DFT results

TiMo3S7Se in #6, Cl substitutional on S (site 6 of 7), 1-in-28 replacement by DFT-LDA -> density of states within about 0.4 eV of the Fermi level 0.310 states/eV per atom
BaCa3Pd, (10-10) surface slab, ≈14-Å-thick layer with the outermost Ba substituted by La, indices in the ordered crystal's lattice basis by HISS -> calculated band gap 0.0 eV
CeCuOTe in #129, (100) surface plane, 4.0 Å thick layer by SevenNet-l3i5 (machine-learned potential) -> surface energy 0.4 J/m2
H2CuSeO5 in #2, neutral H-site vacancy (site 2 of 2), 36-atom simulation cell by r2SCAN meta-GGA -> net spin moment of the cell 3 μB, largest spin moment on one atom 0.890 μB